{"compound": "scheelite-type yttrium orthovanadate", "space_group": "I4₁/a", "system": "Fe-on-vanadium substitution (Fe_V), sublattice concentration 1/4", "method": "GGA-PBEsol", "total spin magnetic moment of the cell [μ_B]": 2.999, "largest on-site spin moment [μ_B]": 2.111}
{"compound": "TiV2Si6", "space_group": "C222", "method": "r2SCAN+D3(BJ)-ATM", "D(E) averaged from about 0.2 eV below to about 0.2 eV above EF [states/eV per atom]": 0.309}
{"compound": "TiTa₂Mo₃", "space_group": "P4/mmm", "system": "(110) facet, film 9.0 angstroms in thickness", "method": "EAM (force field)", "surface energy σ [J/m²]": 2.01}
{"compound": "Nb2RuSi2", "space_group": "P4/mbm", "method": "mBEEF", "remark": "doubtful: it includes the strain energy of another functional's geometry", "formation energy per atom [eV per atom]": -0.60}